Crystal  Space group  Functional  Result
monoclinic Ti$_{3}$CuGa$_{3}$ intermetallic  #12  DFT-r2SCAN  elastic constant (C11) 198 GPa; elastic constant (C12) 92.4 GPa; elastic constant (C13) 90.4 GPa; elastic constant (C22) 153 GPa; elastic constant (C23) 107 GPa; elastic constant (C33) 208 GPa
tetragonal thorium nitride iodide (ThNI)  #129  r2SCAN+rVV10  electrons per atom (filled shells, I 5p) 5.3; band centre from the valence band top (filled shells, I 5p) -1.89 eV
orthorhombic iron aluminum oxide FeAlO$_{3}$  #33  r2SCAN+U  elastic constant (C11) 337 GPa; elastic constant (C12) 145 GPa; elastic constant (C13) 131 GPa; elastic constant (C22) 319 GPa; elastic constant (C23) 144 GPa; elastic constant (C33) 309 GPa
orthorhombic lanthanum bismuth selenide La$_{3}$Bi$_{2}$Se  #71  r2SCAN+rVV10  nearest neighbours (La–Se) 3.15 Å; nearest neighbours (La–Bi) 3.24 Å
Pb2Sn3Se6  C2/m  r2SCAN+rVV10  permittivity at 633 nm (ε1) 18; permittivity at 633 nm (ε2) 12
orthorhombic silver(I) thiocyanate  #58  DFT-r2SCAN  electron mass (along c) 0.50 m_e; electron mass (along b) 0.92 m_e; electron mass (along a) 1.4 m_e
trigonal potassium calcium rhodium chloride KCaRhCl$_{6}$  #163  r2SCAN+rVV10  mean Bader basin volume (K) 21.3 Å³; mean Bader basin volume (Ca) 13.2 Å³; mean Bader basin volume (Rh) 13.3 Å³; mean Bader basin volume (Cl) 32.5 Å³
tetragonal barium palladium bismuth antimonide Ba$_{2}$Pd$_{4}$BiSb$_{3}$  #115  r2SCAN+rVV10  field gradient Vzz (Ba) 2.01 ×10²¹ V/m²; field gradient's asymmetry (Ba) 0.36; quadrupole coupling size (Ba) 11.5 MHz; highest NQR line (Ba) 5.86 MHz; field gradient Vzz (Bi) -61.6 ×10²¹ V/m²; field gradient's asymmetry (Bi) 0.00
Nb2CoB2  Immm  DFT-r2SCAN  permittivity at 633 nm (ε1) 3.1; permittivity at 633 nm (ε2) 21
orthorhombic plutonium sesquiselenide (Pu$_{2}$Se$_{3}$)  #62  r2SCAN+rVV10  states at the Fermi level per eV per atom of its element (Pu 6d) 0.008; states at the Fermi level per eV per atom of its element (Pu 5f) 0.11; states at the Fermi level per eV per atom of its element (Se 4p) 0.003
tetragonal cesium nickel fluoride Cs$_{3}$NiF$_{7}$  #127  r2SCAN+U  mean Bader basin volume (Cs) 34.0 Å³; mean Bader basin volume (Ni) 6.0 Å³; mean Bader basin volume (F) 14.9 Å³
hexagonal tantalum aluminum boride Ta$_{2}$AlB$_{6}$  #191  DFT-r2SCAN  nearest neighbours (B–B) 1.74 Å; nearest neighbours (Al–B) 2.40 Å; nearest neighbours (Ta–B) 2.42 Å
orthorhombic magnesium vanadium nitride Mg$_{3}$VN$_{3}$  #63  DFT-r2SCAN  calculated band gap 0.76 eV
Mg30ZnNbO32  P4/mmm  DFT-r2SCAN  other spins edge below the valence band top 3.76 eV; other spins edge above the conduction band bottom 0.11 eV
orthorhombic lanthanum gallium telluride La$_{3}$GaTe$_{2}$  #70  r2SCAN+rVV10  mean Bader charge (La) 1.50 e; mean Bader charge (Ga) -1.79 e; mean Bader charge (Te) -1.35 e
NaAg2InF6  P21/c  DFT-r2SCAN  nearest neighbours (In–F) 2.08 Å; nearest neighbours (Na–F) 2.24 Å; nearest neighbours (Ag–F) 2.41 Å